DFT results

According to r2SCAN, the (001) surface of Mn3ZnB4 in Pmmm has a work function φ of 4.33 eV. At the RPBE level, the (0001) surface of Pt3Te7 in P-3 shows an O adsorption energy (RPBE) of 1.51 eV. At the r2SCAN+rVV10 level, the (10-11) face of hexagonal NaNbSeS in P6_3mc (remark: may be polar) shows a γ_surf of 1.11 J/m². At the r2SCAN+rVV10 level, orthorhombic Rb3Li2CuZn3TeS5 in Imm2 shows a ρ of 4.08 g/cm³ and a cohesive energy of the solid of 3.32 eV per atom. According to r2SCAN+U, monoclinic Na2Cu(SO4)2 in C2/m has a net spin moment of 0.00 μB/atom. Experimentally, LiNbO3 (R3c) has an electron affinity of 1.5 eV. At the G0W0 from r2SCAN, with the vacuum from r2SCAN level, the (11-26) surface of paraelectric LiNbO3 in R-3c (remark: a learned potential puts a cut that couldn't be used 0.10 J/m² lower; the crystal distorts in a learned potential) shows an EA (G0W0) of 4.23 eV and a G₀W₀ ionization energy (IE) of the lowest-energy facet of 8.27 eV. According to r2SCAN, tetragonal Cu3Ga in I4/mmm (element: Cu) has an average screening-induced shift of the copper 2p3/2 level of 0.06 eV. At the r2SCAN level, rhombohedral PdAlO2 in R-3m shows a B0 of 207 GPa. According to r2SCAN, hexagonal B10O9N4 in P-62m has a net spin moment of 0.00 μB/atom. At the the study of adsorption in HSE06+D4 (starting from r2SCAN's structures) level, the (110) face of orthorhombic MgV4O8 in Imm2 shows an OH adsorption energy (HSE06+D4) of 0.13 eV. At the r2SCAN+rVV10 level, rhombohedral BaSrZnTeO6 in R-3 shows a computed energy gap of 3.16 eV. At the r2SCAN level, orthorhombic CaIrIn4 in Pmma shows a B0 of 72 GPa. At the HSE06 level, orthorhombic HfSn3O8 in Cmmm shows a computed energy gap of 3.71 eV. At the r2SCAN+rVV10 level, CrC16S7F48 in Cm shows a ΔEf of -1.20 eV per atom. According to r2SCAN, orthorhombic Zr6CuAu2 in Fmmm has a B0 of 122 GPa. At the r2SCAN level, KTP-type KSnO(AsO4) shows a shear elastic modulus of 41 GPa and a Young's modulus of elasticity of 104 GPa.